Within r2SCAN, of the electrons alone, BiTeI in P3m1 is found to have a birefringence magnitude of 0.767 and a n of 3.235.
ThMg2C2 in P-3m1 was studied in HSE06+D3, of the electrons alone, at long wavelengths, where its birefringence magnitude equals 0.257 and its n equals 3.444.